{"compound": "AlTiSiN (10-10)", "space_group": "P6_3mc, No. 186", "system": "t_film = 4.9 Å", "method": "PBEsol", "remark": "doubtful: a label or description may not fit the structure that was computed", "electron affinity [eV]": 3.73}
{"compound": "Co4NiPt4Cu", "space_group": "Cm, No. 8", "method": "PBEsol", "magnetic moment [Bohr magnetons per atom]": 0.92}
{"compound": "ordered Cd0.4Zn0.6S0.8Se0.2 (010)", "space_group": "Imm2, No. 44", "system": "t_film = 7.9 Å", "method": "HSE06", "surface energy σ [J/m²]": 0.40}
{"compound": "MgPd2 (001)", "space_group": "Pnma, No. 62", "system": "t_film = 16.2 Å", "method": "HSE06", "WF [eV]": 4.04}